First-principles data

Y4Hf3Zr3O18 (Cm) by DFT-PBEsol -> electron effective mass m* 0.92 m0
ZnAlInS2Te2 (C2) by DFT-PBEsol (remark: doubtful) -> electron effective mass m* 0.23 m0
C28H12F4N4O2S2 (P-1), external pressure of 2 GPa by PBEsol+D3 (remark: doubtful: the gap is so narrow that the bands may be inverted) -> electron effective mass m* 1.66 m0
perovskite CsCdF3 by DFT-HSE06 -> electron effective mass m* 0.42 m0
delafossite YCuO2 (R-3m), +2% biaxial strain in the (0001) plane by DFT-PBEsol -> electron effective mass m* 0.65 m0
C10H6Tl2F4N4 (C2/m), external pressure of 4 GPa by HSE06+D3(BJ) -> electron effective mass m* 1.38 m0
Li2NbVTe4 (P-6m2) by DFT-r2SCAN (remark: doubtful: the gap is so narrow that the bands may be inverted) -> electron effective mass m* 0.91 m0
C6H8N2O3 (C2/c) by HSE06+D3(BJ) -> electron effective mass m* 2.87 m0
IrSi4O10 (P4/ncc) by r²SCAN+rVV10 (remark: doubtful) -> electron effective mass m* 5.27 m0
Be3Zn3S4Te2 (P3m1) by DFT-HSE06 -> electron effective mass m* 0.24 m0
Na2H4InO4I (P4/nmm) by DFT-r2SCAN -> electron effective mass m* 0.40 m0
Li2LaSbTe3S (Pm) by DFT-HSE06 (remark: doubtful) -> electron effective mass m* 0.27 m0
Mg2RuH6 (Fm-3m), -2% uniaxial deformation along [111] by DFT-PBEsol -> electron effective mass m* 0.71 m0
Ag2ZnSiSe2Te2 (C2) by DFT-PBEsol (remark: doubtful: the gap is so narrow that the bands may be inverted) -> electron effective mass m* 0.06 m0
Sr3HfTiO7 (I4mm) by WC -> electron effective mass m* 0.65 m0
RbKNaAs (P63mc) by DFT (LDA) (remark: doubtful: the gap is so narrow that the bands may be inverted) -> electron effective mass m* 0.09 m0